Calculated properties

amorphous InGaZnO4 (a-InGaZnO4), Zn atom (bonded to 4 O at 1.93 to 2.07 Å), defect-free, quenched sample 8 / r2SCAN meta-GGA (remark: such values missed their lab check; a learned potential made the glass) / ⁶⁷Zn quadrupole coupling constant (C_Q): 18.6 MHz / η (EFG): 0.85